DFT results

When PrRu2P2 (#139) is calculated with r2SCAN, the interband part of Im ε(ω) at a photon energy of 0.5 eV is 14, the interband part of Im ε(ω) at a photon energy of 0.75 eV is 20, the interband part of Im ε(ω) at a photon energy of 1 eV is 17, the interband part of Im ε(ω) at a photon energy of 1.25 eV is 11, the interband part of Im ε(ω) at a photon energy of 1.5 eV is 14 and the interband part of Im ε(ω) at a photon energy of 2 eV is 12.

When NaEu(C2O4)(SO3)·3H2O (P-1) is calculated with r2SCAN+rVV10, the shear elastic modulus is 16.0 GPa, the E is 42.1 GPa, the Poisson's ratio is 0.31, the D_calc is 2.98 g cm⁻³, the bulk modulus of elasticity is 36.8 GPa and the universal elastic anisotropy (A_U) is 3.0.

We ran r2SCAN+rVV10 on TlAtBr4 (#15) and found that its Tl 6s electron count per atom (filled states) is 1.2, its DOS-weighted average of E − E_VBM over occupied Tl 6s states is -6.18 eV, its Tl 6p electron count per atom (filled states) is 1.4, its At 6p electron count per atom (filled states) is 4.7, its DOS-weighted average of E − E_VBM over occupied At 6p states is -1.25 eV and its Br 4p electron count per atom (filled states) is 5.2.

We ran r2SCAN+rVV10 on Sr6Bi2SbP (#14) and found that its electron effective mass for density of states calculations is 0.16 m0, its effective density of states at the conduction band edge at 300 K is 1.6e+18 cm⁻³, its energy separation to the next conduction band is 0.41 eV, its hole effective mass m_p* is 1.7 m0, its hole DOS mass m_dh is 1.7 m0 and its N_v at 300 K is 5.5e+19 cm⁻³.

When BaSr2Zn2 (C2/c) is calculated with r2SCAN, the shear elastic modulus is 6.5 GPa, the E is 17.1 GPa, the Poisson's ratio is 0.31, the D_calc is 3.76 g cm⁻³, the bulk modulus of elasticity is 14.1 GPa and the universal elastic anisotropy (A_U) is 1.9.

We ran r2SCAN on Zr2MnRh (#225) and found that its bare conduction-electron plasma energy E_p is 5.34 eV, its energy of the lowest-lying plasmon is 12.61 eV, its −Re(ε)/Im(ε) at a wavelength of 633 nm is 0.52, its opaque-surface solar absorptance α_sol is 38 %, its luminous transmittance of a 10 nm thick film is 31 % and its interband ε_2 averaged over 800–2500 nm is 34.

We ran r2SCAN+rVV10 on RbLiBeTe2 (#119) and found that its hole effective mass m_h* in the (001) plane is 0.52 m0 and its m_h* along c is 27 m0.

When ScHfRh2 (P4/mmm) is calculated with r2SCAN, the Fermi-level DOS projected onto Sc 3d orbitals (per eV per Sc atom) is 0.56, the Fermi-level DOS projected onto Hf 5d orbitals (per eV per Hf atom) is 0.66 and the Fermi-level DOS projected onto Rh 4d orbitals (per eV per Rh atom) is 0.63.

When Ta3NbGa2C2 (#156) is calculated with r2SCAN, the Drude plasma frequency is 4.81 eV, the Fermi-surface rms average of v_F is 5.77 ×10⁵ m/s, the ρ_0λ product is 13.5 ×10⁻¹⁶ Ω m², the lowest plasma frequency ω_p is 2.74 eV, the largest intraband plasma frequency is 5.56 eV and the resistivity–mean free path product along the best axis is 10.4 ×10⁻¹⁶ Ω m².

We ran r2SCAN+U on NaNi2Mo2O10H3 (#12) and found that its separation of the two highest valence bands in the VBM spin channel is 0.19 eV.

We ran r2SCAN on CsKMoO4 (#11) and found that its electron effective mass for density of states calculations is 3.6 m0, its effective density of states at the conduction band edge at 300 K is 1.7e+20 cm⁻³, its energy separation to the next conduction band is 0.02 eV, its hole effective mass m_p* is 23 m0, its hole DOS mass m_dh is 20 m0 and its N_v at 300 K is 2.2e+21 cm⁻³.

When Sc5Co4In (#123) is calculated with r2SCAN, the color coordinate L* is 73, the a* is -1, the CIE b* is -4 and the metric chroma C*_ab is 5.

We ran r2SCAN+rVV10 on C5H7AgO2 (#14) and found that its elastic modulus c11 is 24.5 GPa, its elastic modulus c12 is 14.6 GPa, its elastic modulus c13 is 17.2 GPa, its elastic modulus c22 is 37.2 GPa, its elastic modulus c23 is 13.7 GPa and its elastic modulus c33 is 34.4 GPa.

We ran r2SCAN+U on CuMgP4O12 (#15) and found that its Cu 3d electron count per atom (filled states) is 9.1, its DOS-weighted average of E − E_VBM over occupied Cu 3d states is -3.23 eV, its P 3p electron count per atom (filled states) is 1.1, its DOS-weighted average of E − E_VBM over occupied P 3p states is -6.25 eV, its O 2p electron count per atom (filled states) is 5.1 and its DOS-weighted average of E − E_VBM over occupied O 2p states is -3.41 eV.

We ran r2SCAN+U on KVO(PO4) (#19) and found that its calculated lowest direct bandgap is 2.77 eV.

We ran r2SCAN on Ra2LuIrO6 (#225) and found that its Drude plasma frequency is 1.54 eV, its Fermi-surface rms average of v_F is 2.03 ×10⁵ m/s, its ρ_0λ product is 46.7 ×10⁻¹⁶ Ω m² and its current spin polarisation P is -100 %.

When Ti4TaFe (C2/m) is calculated with r2SCAN, the magnetization M is 0.08 μ_B/atom.

When Ti6GaSb (Pm-3) is calculated with r2SCAN, the electric field gradient V_zz at Ti is 3.42 ×10²¹ V/m², the (V_xx − V_yy)/V_zz at the Ti site is 0.74, the Ti quadrupolar coupling magnitude is 20.5 MHz, the max. NQR freq. (Ti) is 4.13 MHz, the electric field gradient V_zz at Ga is 0.21 ×10²¹ V/m² and the (V_xx − V_yy)/V_zz at the Ga site is 0.13.

When YRuPtSi2 (I-4m2) is calculated with r2SCAN, the shear elastic modulus is 102 GPa, the E is 256 GPa, the Poisson's ratio is 0.25, the D_calc is 8.87 g cm⁻³, the bulk modulus of elasticity is 171 GPa and the universal elastic anisotropy (A_U) is 0.18.

We ran r2SCAN on Ca2LaY (#99) and found that its (ρλ)_max (worst transport axis) is 90.6 ×10⁻¹⁶ Ω m² and its current spin polarisation P is -15 %.

When Gd3Pd7P4 (#12) is calculated with r2SCAN, the N(E_F) is 0.55 per eV per atom.

We ran r2SCAN+rVV10 on C11H15N3O5 (#2) and found that its elastic modulus c11 is 33.8 GPa, its elastic modulus c12 is 12.4 GPa, its elastic modulus c13 is 9.7 GPa, its elastic modulus c22 is 20.5 GPa, its elastic modulus c23 is 10.0 GPa and its elastic modulus c33 is 40.6 GPa.

We ran r2SCAN on BaAg2F6 (C2/c) and found that its effective mass of electrons is 32.00 m0.

We ran r2SCAN+rVV10 on C8H7KO2S (#14) and found that its minimum H–C interatomic distance is 1.08 angstrom, its minimum C–O interatomic distance is 1.24 angstrom, its d_NN(C–C) is 1.39 angstrom, its minimum C–S interatomic distance is 1.72 angstrom and its minimum K–O interatomic distance is 2.67 angstrom.